r²SCAN+rVV10 run on Ag₄Cl₈Cu (No. 12) finished: minimum Cu–Cl interatomic distance = 2.28 angstrom, minimum Ag–Cl interatomic distance = 2.48 angstrom
r2SCAN run on BaCoP₂Ru (No. 119) finished: Ba 5p electron count per atom (filled states) = 6.0, occupied Ba 5p band centre relative to E_F = -14.22 eV, Co 3d electron count per atom (filled states) = 8.0, occupied Co 3d band centre relative to E_F = -2.13 eV, Ru 4d electron count per atom (filled states) = 7.5, occupied Ru 4d band centre relative to E_F = -3.54 eV
r²SCAN+U+rVV10 run on RbCaMnCl5 (C2/c) finished: local magnetic moment on Mn = 4.35 Bohr magnetons
r²SCAN+rVV10 run on Cu₂MnTe₄Zn (No. 121) finished: modulus of elasticity in shear = 9.8 GPa, E = 27.6 GPa, ν = 0.41, D_calc = 5.89 g/cm³, bulk modulus under hydrostatic loading = 52.9 GPa, universal anisotropy = 1.1